DFT results

Crystal, System, Theory, Remark, Electron affinity (EA) [eV]
GeSSe, "2D form, lattice parameters set to SnSSe values", PW91, doubtful, 5.85
ordered W0.5Mo0.5Te2, "2D form, in-plane strain: -1.6%, biaxial", HSE06, -, 3.41
Bi2BaTe4, 2D form, r2SCAN, -, 4.56
Mo2SSe3, sheet, HSE06@PBE, doubtful, 3.28
HfSe2, sheet, r2SCAN, -, 4.90
IrTaTe4, "2D form, in-plane strain: +0.5%, biaxial", PBEsol, -, 4.37
SnSe2, "sheet, +3% biaxial strain in its plane", PBEsol, -, 5.38
NiCoBr4, "2D form, in-plane strain: +0.75%, biaxial", LDA+U, -, 5.13